Calculated properties

binary-encounter-Bethe (BEB) theory on G0W0 levels//ωB97X-D3(BJ) run on gaseous AsO2H, name: hydridodioxoarsenic (remark: not checked against measurements) finished: total electron-impact ionization cross section at 100 eV = 6.70 Å², total electron-impact ionization cross section at 200 eV = 5.57 Å², total electron-impact ionization cross section at 500 eV = 3.40 Å², total electron-impact ionization cross section at 1000 eV = 2.09 Å²
transition-state theory on RPBE with PBEsol's prefactor run on lone Mg ad-atom on W(211) (remark: the same calculation in r2SCAN+rVV10 missed its lab check on barriers) finished: surface-diffusion hop rate per path, second-lowest-barrier direction, 25 °C = 0.00012 s⁻¹, surface-diffusion hop rate per path, second-lowest-barrier direction, 100 °C = 0.28 s⁻¹, surface-diffusion hop rate per path, second-lowest-barrier direction, 250 °C = 1900 s⁻¹, surface-diffusion hop rate per path, second-lowest-barrier direction, 400 °C = 260000 s⁻¹
r²SCAN+rVV10//rev-vdW-DF2 run on surface reaction SiHCl3(ad) → SiHCl2(ad) + Cl(ad) on the Si termination of C54-TiSi2(111) in the presence of 13.2 preadsorbed F atoms per nm², simulation cell of 1.36 nm² in the surface plane (remark: the same calculation in rev-vdW-DF2 missed its lab check on clean surfaces' barriers; the surface itself rearranges; the layer rearranges into a lower form than its reference; counts from the reactant's rearranged layer; the search may have missed a lower arrangement of the layer; may include a further rebuilding of the surface; the layer is metastable; further bonds break past the saddle) finished: intrinsic activation energy of the surface step, from the adsorbed reactant = 2.82 eV
RPBE-D3//r²SCAN+rVV10 run on hexafluorobutadiene adsorbed on fluorinated rutile TiO2(110), with 5.2 terminal F and 5.2 bridging F per nm², molecular adsorption, coverage 0.87 nm⁻² (remark: not checked against measurements; the gap nearly closes, so it's sensitive to the cell and method; depends on the slab's thickness; the surface is metastable, as it has a lower form) finished: E_slab+ads − E_slab − E_ads,free = -0.32 eV
HSE06 on r²SCAN geometries run on a-InGaZnO4 obtained at a quenching rate of 3 K ps⁻¹, In atom (bonded to 4 O and 1 H; to 6 O without the defect; 2.03 Å from the defect) at an O vacancy with one H 3.6 Å away (charge -1; as H on metal; the missing O was bonded to 2 In and 1 Zn; the metals nearest to the vacant site are Zn at 1.4 Å, Ga at 1.5 Å, In at 2.4 Å, Zn at 2.9 Å and Zn at 3.5 Å) (remark: such values missed their lab check, which had only other elements; a learned potential made the glass; metals trap two of the electrons, and in HSE06 such forms are almost never as stable as charge +1) finished: ¹¹⁵In quadrupolar coupling constant C_Q = -161 MHz
r²SCAN+rVV10 run on free-standing (010) slab of polar orthorhombic (Pca21) HfO2 with 6 cation layers, polar axis c, 2×1 cell, bare, doped with 1 La for Hf and 1 interstitial H per 53 Å² cell, dopants in the outermost cation layer at the face with the higher vacuum level before doping (remark: not checked against measurements; the k-mesh can miss a band edge) finished: E_vac − E_VBM at the face with the higher vacuum level before doping = 6.19 eV, I_P at the lower-vacuum-level face (pre-doping) = 8.11 eV, electron affinity at the face with the higher vacuum level before doping = 1.92 eV, electron affinity of the surface that had the lower vacuum level before doping = 3.84 eV, calculated band gap (counting any surface states) = 4.28 eV
G0W0@ωB97X-D3(BJ)//ωB97X-D3(BJ) run on gaseous Mo(CO)(PF3), name: carbonyl(trifluorophosphine)molybdenum (remark: not checked against measurements; a ground state's spin is unsure) finished: ionisation energy of occupied level 13, counted from the highest, degenerate levels grouped = 15.4 eV, ionisation energy of occupied level 14, counted from the highest, degenerate levels grouped = 16.5 eV, ionisation energy of occupied level 15, counted from the highest, degenerate levels grouped = 17.6 eV, ionisation energy of occupied level 16, counted from the highest, degenerate levels grouped = 18.3 eV, ionisation energy of occupied level 17, counted from the highest, degenerate levels grouped = 21.7 eV, ionisation energy of occupied level 18, counted from the highest, degenerate levels grouped = 33.3 eV
ωB97X-D3(BJ) run on intermediate of the gas-phase protolysis Ir(hfac)(CO)2 + N2H4 → Ir(NH2NH)(CO)2 + Hhfac, singlet, whose only reacting bonds are the old H-N and the new Ir-N; Hhfac: hexafluoroacetylacetone (enol), hfac: hexafluoroacetylacetonate finished: entropy with respect to the infinitely separated reactants (298 K, 1 bar) = -148.6 J/(mol K), net charge of the first reactant fragment from Hirshfeld population analysis = -0.43 e